Simulation summary

With DFT (PBEsol), we obtain for lutetium oxyfluoride (LuOF) (Pnma) (on the lattice of ScOF) a mean distance to the nearest neighbour of 2.129 Å and a mean distance from the Lu site to its 7 nearest neighbours of 2.164 Å.
Calculations on La3YSc4Sb4 (I4mm) (+5.4% shear strain between [001] and [100]) with DFT (r2SCAN) yield a mean distance to the nearest neighbour of 3.099 Å, a shortest distance from Sc to its first shell of neighbours of 3.025 Å and a longest distance from Sc to its first shell of neighbours of 3.183 Å.
With r²SCAN+D3(BJ), we obtain for 1T-hafnium disulfide (+1.5% shear strain between [1-100] and [11-20]) a mean distance to the nearest neighbour of 2.534 Å, a shortest distance from S to its first shell of neighbours of 2.534 Å and a longest distance from S to its first shell of neighbours of 2.547 Å.
With DFT (r2SCAN), we obtain for Ag4Pd4Ge (I4/mmm) (on the lattice of Cu4Ag4Ge) a mean distance to the nearest neighbour of 2.725 Å and a mean distance from the Pd site to its 12 nearest neighbours of 2.761 Å.